First-principles data

Compound, Space group, Case, Method, Remark, Specific surface energy [J/m^2]
A15 Mo3Pt, Pm-3n, (321) surface, r2SCAN meta-GGA, -, 2.89
zinc blende gallium bismide, -, (100) facet, RPBE, -, 0.32
TaW, Cmmm, (110) facet, r2SCAN+rVV10, -, 3.72
Tl3PbBi, C2/m, (001) facet, r2SCAN+rVV10, -, 0.43
Th2S3-type titanium sesquioxide, -, (301) facet, r2SCAN meta-GGA, perhaps lowered by a distortion, 1.63
Cs2NiO2, I4/mmm, (101) facet, r2SCAN+U, -, 0.28
Ta2Si, Fddd, (112) surface, r2SCAN meta-GGA, -, 2.86
La2C2Se, C2/c, (101) facet, r2SCAN meta-GGA, -, 0.63
DyBiSe3, R3m, (0001) facet, r2SCAN+rVV10, -, 0.20
SrPbGeO5, C2/c, (100) surface, r2SCAN meta-GGA, -, 0.58
Zn15RhO16, Cm, (010) surface, r2SCAN meta-GGA, -, 1.09
Ag3SF, R3, (10-11) surface, r2SCAN meta-GGA, -, 0.31
Rb2Nb3Cl9, C2/m, (010) facet, r2SCAN meta-GGA, -, 0.11
KTlGeTe5, I4/mcm, (101) facet, r2SCAN+rVV10, perhaps lowered by a distortion, 0.36
Sr3CuGe2, Pnma, (101) facet, r2SCAN+rVV10, -, 0.58
LaGd7Ga8O24, Cm, (12-1) facet, r2SCAN meta-GGA, -, 1.37
CaGa2P2, P6_3/mmc, (21-30) facet, r2SCAN+rVV10, -, 1.09
skutterudite LaRu4As12, -, (110) facet, r2SCAN meta-GGA, -, 1.28
Li4Ag4In, I4/mmm, (101) facet, r2SCAN meta-GGA, -, 0.76
Nb3Be2B4, Cmmm, (010) facet, r2SCAN meta-GGA, -, 2.47
K2NiF4-type Sr2MoO4, -, (001) facet, r2SCAN meta-GGA, -, 0.86
ScRhO3, P2_1/c, (100) facet, r2SCAN meta-GGA, -, 1.94
La2ZnSnBi3, P-4m2, (110) surface, r2SCAN+rVV10, -, 0.65
La4Ge2Bi, I-42d, (110) facet, r2SCAN+rVV10, -, 1.04
Zr2CoSi2, C2/m, (31-1) facet, r2SCAN+rVV10, -, 2.32
Li2Ag6Al, P4_2/mnm, (301) facet, r2SCAN meta-GGA, -, 0.92
Zn3TeS2, I-4m2, (100) facet, r2SCAN+rVV10, -, 0.51
Li2ZnGeTe4, I-4, (112) facet, r2SCAN+rVV10, -, 0.47
cadmium silicon diphosphide chalcopyrite, -, (110) facet, r2SCAN meta-GGA, -, 0.80
ilmenite-type NiMnO3, -, (0001) facet, r2SCAN meta-GGA, -, 1.03
VCr2C, Cmcm, "(130) surface, no spin", r2SCAN meta-GGA, -, 3.14
NaGaTe2, I4/mcm, (211) surface, r2SCAN+rVV10, -, 0.36